First-principles data

A freestanding 1.09-nm-thick (0001)-oriented thin film of TaSi2 (#180) (5-atomic-layer-thick film) was studied in PBEsol + non-self-consistent spin-orbit coupling on rescaled r2SCAN geometries, where its g(EF), electronic density of states per atom at the Fermi level equals 0.741 states/(eV atom).
Within LDA on PBEsol geometries, random substitution of ruthenium by niobium in Ru (#194) (concentration of 6.2 per 100 host sites) is found to have a g(EF), electronic density of states per atom at the Fermi level of 0.80 states/(eV atom).
Within LDA on PBEsol geometries, Ni lattice sites left vacant at random in Ni3Al (#221) (12.0 per 100 lattice sites, i.e. 16% of the Ni sublattice, ferromagnetic initialization) (remark: any ferromagnetism of this host is weak, and may not be real; a cell changed shape, which a film might not allow) is found to have a g(EF), electronic density of states per atom at the Fermi level of 1.1 states/(eV atom).
A freestanding 0.2-nm-thick (11-20)-oriented thin film of Cu2Al3 (#164) (1 monolayer) was studied in r2SCAN meta-GGA, where its g(EF), electronic density of states per atom at the Fermi level equals 0.573 states/(eV atom).
Within RPBE on rescaled r2SCAN geometries, a freestanding 0.87-nm-thick (111)-oriented thin film of TiSi2 (#70) (axes labelled so that a is shortest and c longest, 14-layer slab, both surfaces Si-terminated, cut plane 0.28 Å above the next Si layer, 4.4 N atoms/nm² in an ordered overlayer on the upper surface) is found to have a density of states at the Fermi energy per conductor atom of 0.526 states/(eV atom).
Within RPBE on rescaled r2SCAN geometries, a freestanding 0.59-nm-thick (001)-oriented thin film of TaAs (#109) (4 atomic planes, different top and bottom terminations (top: Ta), ordered array of 8.4 H adatoms per nm² on the upper surface) (remark: functionals differ widely on its moments) is found to have a density of states at the Fermi energy per conductor atom of 0.794 states/(eV atom).
a-Ni72Al18N10 (melt-and-quench model, FM starting guess for the moments) was studied in DFT (PBEsol) (remark: a learned potential made the glass), where its total DOS per atom at the Fermi energy equals 0.78 states/(eV atom).
Within LDA on PBEsol geometries, random substitution of tantalum by silver in Ta (#229) (concentration of 6.0 per 100 host sites) is found to have a g(EF), electronic density of states per atom at the Fermi level of 1.1 states/(eV atom).
Within PBEsol + non-self-consistent spin-orbit coupling on rescaled r2SCAN geometries, a freestanding 1.7-nm-thick (010)-oriented thin film of HfSi2 (#63) (11-atomic-layer slab, Si-terminated on both sides, unrelaxed spacing of 2.10 Å to the subsurface Hf layer) is found to have a g(EF), electronic density of states per atom at the Fermi level of 0.384 states/(eV atom).
Random substitution of iridium by zinc in Ir (#225) (concentration of 5.8 per 100 host sites) was studied in r2SCAN on PBEsol geometries, where its g(EF), electronic density of states per atom at the Fermi level equals 0.84 states/(eV atom).
Within r2SCAN on PBEsol geometries, random substitution of copper by platinum in Cu (#225) (concentration of 2.9 per 100 host sites) is found to have a g(EF), electronic density of states per atom at the Fermi level of 0.28 states/(eV atom).
Random substitution of molybdenum by hafnium in Mo (#229) (concentration of 3.0 per 100 host sites) was studied in LDA on PBEsol geometries, where its g(EF), electronic density of states per atom at the Fermi level equals 0.53 states/(eV atom).
F atoms dispersed at random in the lattice interstices of Al3Sc (#221) (concentration of 12.0 per 100 host sites) was studied in LDA on PBEsol geometries (remark: the interstitials may not be on their most stable site; not fully relaxed), where its g(EF), electronic density of states per atom at the Fermi level equals 0.37 states/(eV atom).
A freestanding 2.2-nm-thick (100)-oriented thin film of TaN (#225) (10-atomic-layer-thick film) was studied in PBEsol on rescaled r2SCAN geometries, where its g(EF), electronic density of states per atom at the Fermi level equals 0.345 states/(eV atom).
A freestanding 1.03-nm-thick (100)-oriented thin film of OsSi (#221) (7 atomic layers, symmetric Si termination) was studied in RPBE on rescaled r2SCAN geometries (remark: functionals differ widely on its moments), where its g(EF), electronic density of states per atom at the Fermi level equals 0.756 states/(eV atom).
Within PBEsol + non-self-consistent spin-orbit coupling on rescaled r2SCAN geometries, a free-standing [010] nanowire (d = 1.33 nm) of IrSi (#62) (32 atoms/cell, cell formula Ir16Si16) is found to have a g(EF), electronic density of states per atom at the Fermi level of 0.618 states/(eV atom).